According to transition-state theory on rev-vdW-DF2//r²SCAN+rVV10, the reaction O-[C8H11O2Si]* + HfCl4 → O-HfCl3* + [C8H11O2Si]Cl at a full inhibitor layer of trimethoxy(phenyl)silane (bound by SiPh(OMe)3 + H* → SiC8H11O2* + CH4O; 2.1 per nm²) on a-SiO$_{2}$ slab with 4.1 surface OH per nm² (A = 1.45 nm², P = 10 Pa) (remark: not checked against measurements; one patch of a glass that a learned potential made; the slab has a lower form; with estimated vibrations) has a log10 of the net rate per site in s⁻¹, ignoring competing reactions (150 °C) of -18.3, a log10 of the net rate per site in s⁻¹, ignoring competing reactions (250 °C) of -15.1 and a log10 of the net rate per site in s⁻¹, ignoring competing reactions (350 °C) of -13.0.

According to transition-state theory on optB88-vdW//r²SCAN+rVV10, the reaction [C4H7O]* + HfCp(NMe2)3 → NMe2* + [C4H7O]Hf(C5H5)(NMe2)2* (HfCp(NMe2)3 = (cyclopentadienyl)tris(dimethylamido)hafnium) at a full inhibitor layer of butanal (bound by butanal → C4H7O* + ½ H2; 3.8 per nm²), less one molecule per cell, on Ru (0001), bare (A = 1.57 nm², P = 10 Pa) (remark: not checked against measurements; from a constrained structure, not a true saddle; the product can fall back, so it assumes a further step that takes 1 s; with estimated vibrations) has a log10 of the net rate per site in s⁻¹, ignoring competing reactions (150 °C) of -5.9, a log10 of the net rate per site in s⁻¹, ignoring competing reactions (250 °C) of -6.2 and a log10 of the net rate per site in s⁻¹, ignoring competing reactions (350 °C) of -7.6.

According to transition-state theory on optB88-vdW//r²SCAN+rVV10, the reaction Ru(tmm)(CO)2* + H2 → RuH(CO)2(tmm·H)* (and then RuC6H8O2 leaves to the gas) on amorphous Si3N4 with 4.3 NH2 and 4.3 NH per nm², carrying the product of Ru(tmm)(CO)3 → Ru(tmm)(CO)2* + CO (A = 1.16 nm², P = 10 Pa) (remark: not checked against measurements; an upper limit; its edge-sharing tetrahedra may be unusually reactive; one patch of a glass that a learned potential made; the slab has a lower form) has a log10 of the net rate per site in s⁻¹, ignoring competing reactions (150 °C) of -6.7, a log10 of the net rate per site in s⁻¹, ignoring competing reactions (250 °C) of -4.7, a log10 of the net rate per site in s⁻¹, ignoring competing reactions (350 °C) of -3.3 and a log10 of the net rate per site in s⁻¹, ignoring competing reactions (450 °C) of -2.3.

According to transition-state theory on optB88-vdW//r²SCAN+rVV10, the reaction O-H* + MoO2Cl2 → O-MoO2Cl* + HCl at a full inhibitor layer of 1,2-ethanedithiol (bound by ethanedithiol + OH* → C2H5S2* + H2O; 2.7 per nm²), less one molecule per cell, on a-Al$_{2}$O$_{3}$ slab with 7.2 surface OH per nm² (A = 1.11 nm², P = 10 Pa) (remark: not checked against measurements; one patch of a glass that a learned potential made; the slab has a lower form; with estimated vibrations) has a log10 of the net rate per site in s⁻¹, ignoring competing reactions (250 °C) of 2.4, a log10 of the net rate per site in s⁻¹, ignoring competing reactions (400 °C) of 1.7 and a log10 of the net rate per site in s⁻¹, ignoring competing reactions (550 °C) of 1.1.